Computed values

compound, symmetry, theory, result
In2F3, "C2/m, #12", GW (G₀W₀@r2SCAN), calculated bandgap 2.66 eV
Nb2Pd9Te, P4/mmm, DFT (r2SCAN), reflectance dip wavelength 470 nm; minimum reflectance of the dip 55 %